Simulation summary

When SiO2(amorphous)/HfO2(largely crystalline) with a layer of WO_x is calculated with r²SCAN with HSE06's opening (remark: a learned potential made the glass), the calculated bandgap (slab calculation) is 3.535 eV.